{"compound": "monoclinic PbCd₂MgSSe₃", "space_group": "Pm, #6", "system": "constrained to the MgCd₂HgSSe₃ lattice", "method": "r2SCAN+SOC", "calculated energy gap [eV]": 0.68}
{"compound": "PbSc2RuO6", "space_group": "R3", "method": "optB88-vdW", "magnetization M [μB/atom]": 0.20}